Calculated properties

Calculations on a Ta atom (in Cl4Ta; bonded to 4 Cl, and to 3 Ir of the surface) of the adsorbed product of the step TaCl5 → TaCl4* + Cl* on uncovered (111) face of iridium (coverage 0.98 per nm²) with r2SCAN on r2SCAN+rVV10 geometries (remark: the product may have lower forms) yield a Bader charge of Ta (ground state) of 2.08 e, a Bader charge of Ta (with the core hole, counting its charge) of 1.60 e and an adsorbate's gain of Bader electrons with the core hole (which overstates the charge transfer) of 1.24.

With ωB97M-V//ωB97X-D3(BJ), we obtain for gaseous GaCl(OH)2 (name: chlorodihydroxogallium) a O 2p share of the orbital emptied by vertical ionization of 99 % and a root-mean-square radius of the orbital emptied by vertical ionization of 1.7 Å.

Calculations on the reaction C2H5* + O* → C2H4* + OH* on Rh(211) with optB88-vdW//rev-vdW-DF2 (remark: not checked against measurements) yield a reaction energy (each species adsorbed separately) of -0.51 eV.

Calculations on the reaction Ta(CH3)2Cl* → Ta(CH3)Cl* + CH3* on Al-terminated Al3Ta(110) with rev-vdW-DF2 (remark: this method puts whole depositions too far uphill) yield a reaction energy (each species adsorbed separately) of 0.11 eV.

Calculations on dissociative electron capture by V(OH)₄ in the gas phase giving V(OH)₃ + OH⁻ with B2GP-PLYP-D3(BJ)//ωB97X-D3(BJ) (remark: not checked against measurements) yield a thermochemical threshold energy at 0 K of 2.27 eV.

With ωB97X-D3(BJ), we obtain for gaseous CF3OH⁻ (doublet, in loosely held pieces, anion of: trifluoromethanol) a shortest C-F distance of 1.418 Å, a C-O distance of 1.249 Å and a O-H distance of 1.475 Å.

Calculations on breakdown of CHNC already adsorbed on molybdenum (111) into CH* and CN* with r2SCAN+rVV10//rev-vdW-DF2 (remark: not checked against measurements) yield a reaction energy (each species adsorbed separately) of -1.08 eV.

With DFT (r2SCAN), we obtain for Mg/Hf co-substituted GaN in the layered hexagonal phase, kept flat, with cation-site fractions of 12.5% and 12.5%, respectively (stress-free, one quasi-random Ga36Mg6Hf6N48 cell) (remark: not checked against measurements) an energy relative to the wurtzite phase of 285.8 meV per formula unit.